{"formula": "a-Al2Ca2O5/Si interface", "xc": "DFT (r2SCAN)", "remark": "a learned potential made the glass; this method failed its lab check", "insulator density [g cm⁻³]": 2.852, "high-frequency dielectric constant of the insulator": 2.837}
{"formula": "a-Nb2Zr2O9/single-layer WSe2 interface", "xc": "DFT (r2SCAN)", "remark": "a learned potential made the glass; this method failed its lab check", "insulator density [g cm⁻³]": 4.504, "high-frequency dielectric constant of the insulator": 4.308}
{"formula": "a-AlO0.6N0.6/InP interface", "xc": "DFT (r2SCAN)", "remark": "a learned potential made the glass; this method failed its lab check", "insulator density [g cm⁻³]": 3.007, "high-frequency dielectric constant of the insulator": 3.534}
{"formula": "a-Ca0.9Sc0.1O1.05/Ge interface", "xc": "DFT (r2SCAN)", "remark": "a learned potential made the glass; this method failed its lab check", "insulator density [g cm⁻³]": 3.019, "high-frequency dielectric constant of the insulator": 3.414}
{"formula": "a-Al0.9Y0.1O1.5/SiGe interface", "xc": "DFT (r2SCAN)", "remark": "a learned potential made the glass; this method failed its lab check", "insulator density [g cm⁻³]": 3.251, "high-frequency dielectric constant of the insulator": 2.806}
{"formula": "a-Sc0.9Al0.1O1.5/Si interface", "xc": "DFT (r2SCAN)", "remark": "a learned potential made the glass; this method failed its lab check", "insulator density [g cm⁻³]": 3.614, "high-frequency dielectric constant of the insulator": 4.056}
{"formula": "a-SrO/single-layer MoSe2 interface", "xc": "DFT (r2SCAN)", "remark": "a learned potential made the glass; this method failed its lab check", "insulator density [g cm⁻³]": 4.264, "high-frequency dielectric constant of the insulator": 3.365}
{"formula": "amorphous SrO on GaN", "xc": "DFT (r2SCAN)", "remark": "a learned potential made the glass", "insulator density [g cm⁻³]": 4.264, "high-frequency dielectric constant of the insulator": 3.365}
{"formula": "amorphous Sc0.8Si0.2O1.16N0.29 on GaN", "xc": "DFT (r2SCAN)", "remark": "a learned potential made the glass", "insulator density [g cm⁻³]": 3.492, "high-frequency dielectric constant of the insulator": 4.276}
{"formula": "a-Sc0.6Al0.4O1.5/AlGaAs2 interface", "xc": "DFT (r2SCAN)", "remark": "a learned potential made the glass; this method failed its lab check", "insulator density [g cm⁻³]": 3.443, "high-frequency dielectric constant of the insulator": 3.622}
{"formula": "a-Sr0.8In0.2O1.1/4H-SiC interface", "xc": "DFT (r2SCAN)", "remark": "a learned potential made the glass", "insulator density [g cm⁻³]": 4.669, "high-frequency dielectric constant of the insulator": 3.442}
{"formula": "amorphous SrO on Ga2AsSb", "xc": "DFT (r2SCAN)", "remark": "a learned potential made the glass; this method failed its lab check", "insulator density [g cm⁻³]": 4.264, "high-frequency dielectric constant of the insulator": 3.365}
{"formula": "amorphous Al0.8Hf0.2O1.6 on monolayer WSe2", "xc": "DFT (r2SCAN)", "remark": "a learned potential made the glass; this method failed its lab check", "insulator density [g cm⁻³]": 4.668, "high-frequency dielectric constant of the insulator": 3.088}
{"formula": "a-Al0.9Si0.1O1.55/InSb interface", "xc": "DFT (r2SCAN)", "remark": "a learned potential made the glass; this method failed its lab check", "insulator density [g cm⁻³]": 2.859, "high-frequency dielectric constant of the insulator": 2.587}
{"formula": "a-Sc0.8Al0.2O1.5/GaN interface", "xc": "DFT (r2SCAN)", "remark": "a learned potential made the glass", "insulator density [g cm⁻³]": 3.555, "high-frequency dielectric constant of the insulator": 3.908}
{"formula": "a-Al0.6Nb0.4O1.9/4H-SiC interface", "xc": "DFT (r2SCAN)", "remark": "a learned potential made the glass", "insulator density [g cm⁻³]": 3.545, "high-frequency dielectric constant of the insulator": 3.342}